PBEsol predicts that rock-salt LaTe [Fm-3m] has a density of states N(E) averaged over approximately E$_{F}$ ± 0.2 eV of 0.657 states/eV per atom, an average v$_{F}$ of 6.828 10⁵ m/s, a shear modulus (VRH average) of 22.95 GPa, a VRH-averaged elastic modulus E of 61.40 GPa, a C$_{11}$ of 162.2 GPa and a C$_{12}$ of 13.34 GPa.
PBE predicts that Cu$_{5}$Mg$_{3}$O$_{8}$ [Pm, #6] has a density of states N(E) averaged over approximately E$_{F}$ ± 0.4 eV of 0.799 states/eV per atom, a spin polarisation near the Fermi level of -21.42 % and a largest on-site spin moment of 0.390 μ_B.
PBEsol predicts that ordered InAs$_{0.25}$Sb$_{0.75}$ [R3m, #160] has a length of lattice vector a of 4.538 angstrom, a c-axis length of 44.45 angstrom, a ρ$_{calc}$ of 5.652 g/cm^3 and a nearest-neighbor distance averaged over all atoms of 2.751 angstrom.
rev-vdW-DF2 predicts that ordered W$_{0.5}$Mo$_{0.5}$Se$_{2}$ [P$\bar{6}$m2, #187] has a ΔE$_{f}$ of -0.6 eV/atom.